First-principles data

[LC-ωPBE-D3(BJ)/SMD//B3LYP-D4 with no outer waters] the aqueous equilibrium [Au(H2O)2]⁺ + NH2OH ⇌ [Au(NH2OH)(H2O)]⁺ + H2O, ligand, in any protonation state: hydroxylamine (remark: the same calculation in ωB97M-V/SMD missed its lab check; the method's mean absolute error on like measurements is 8.8 log units): log10 of the association constant at 25 °C = 11.0
[scalar-relativistic MP2] isolated neutral H–Bi atom pair, collision treated classically, repulsive wall only, lowest state found, as a function of relative translational energy (remark: not checked against measurements): momentum-transfer cross section at 100 eV = 1.33 Å², momentum-transfer cross section at 300 eV = 0.648 Å², momentum-transfer cross section at 1000 eV = 0.250 Å², momentum-transfer cross section at 3000 eV = 0.0907 Å²